Simulation summary

a-Al2O3 with an OH site density of 7.2 sites/nm², reaction O-[C3H9Si]* + InCp → O-In* + [C3H9Si]C5H5 (InCp = (cyclopentadienyl)indium) at a full inhibitor layer of (dimethylamino)trimethylsilane (bound by SiMe3(NMe2) + H* → SiC3H9* + C2H7N; 2.7 per nm²), less one molecule per cell,, 1.11 nm² cell, gas at 10 Pa by transition-state theory on HSE06-D3(BJ)//r²SCAN+rVV10 (remark: not checked against measurements; one patch of a glass that a learned potential made; the slab has a lower form; with estimated vibrations) => lg(r_net / s⁻¹) per site, competing pathways excluded, T = 150 °C -17.7, lg(r_net / s⁻¹) per site, competing pathways excluded, T = 250 °C -14.3, lg(r_net / s⁻¹) per site, competing pathways excluded, T = 350 °C -11.9
α-cristobalite SiO2(101) slab terminated with chlorine at 4.9 atoms/nm², reaction MoOCl4 → MoOCl3* + Cl* (opening one of the surface's Si-O bonds), 1.63 nm² cell, gas at 10 Pa by transition-state theory on rev-vdW-DF2//r²SCAN+rVV10 (remark: this method missed its lab check on sticking probabilities; a lower path may exist; the product can fall back, so it assumes a further step that takes 1 s; with estimated vibrations) => lg(r_net / s⁻¹) per site, competing pathways excluded, T = 150 °C -38.4, lg(r_net / s⁻¹) per site, competing pathways excluded, T = 250 °C -31.3, lg(r_net / s⁻¹) per site, competing pathways excluded, T = 350 °C -27.2, lg(r_net / s⁻¹) per site, competing pathways excluded, T = 450 °C -25.2
amorphous HfO2 with 6.7 OH per nm², reaction O-H* + MoO2Cl2 → O-MoO2Cl* + HCl at a full inhibitor layer of 3-hexyne (bound by hexyne + H* → C6H11*; 2.5 per nm²), less one molecule per cell,, 1.19 nm² cell, gas at 10 Pa by transition-state theory on optB88-vdW//r²SCAN+rVV10 (remark: not checked against measurements; from a constrained structure, not a true saddle; one patch of a glass that a learned potential made; with estimated vibrations) => lg(r_net / s⁻¹) per site, competing pathways excluded, T = 250 °C 4.2, lg(r_net / s⁻¹) per site, competing pathways excluded, T = 400 °C 4.2, lg(r_net / s⁻¹) per site, competing pathways excluded, T = 550 °C 4.1
Ru(0001) with a (2×2) overlayer of 0.25 ML O in hcp hollow sites, reaction MoCl5 → MoCl4* + Cl*, 1.01 nm² cell, gas at 10 Pa by transition-state theory on rev-vdW-DF2//r²SCAN+rVV10 (remark: this method missed its lab check on sticking probabilities) => lg(r_net / s⁻¹) per site, competing pathways excluded, T = 150 °C 4.1, lg(r_net / s⁻¹) per site, competing pathways excluded, T = 250 °C 3.9, lg(r_net / s⁻¹) per site, competing pathways excluded, T = 350 °C 3.5, lg(r_net / s⁻¹) per site, competing pathways excluded, T = 450 °C 3.1